Computed values

Q: What does r²SCAN give for the (100) facet of Gd2S3-type Y2O3 (O termination above 2 O)?
A: The filled surface-state position with respect to the VB maximum is 0.12 eV and the mean in-plane tensile surface stress is 1.6 N/m.

Task: estimate the PBE0 result for the Y_Hf–Mg_Hf center in monoclinic HfO2 (remark: the host may rearrange around Mg_Hf(+1)).
Answer: binding energy of the complex (Mg_Hf¹⁺ + Y_Hf¹⁻ -> (Mg_Hf-Y_Hf)⁰, > 0 is attractive) 0.68 eV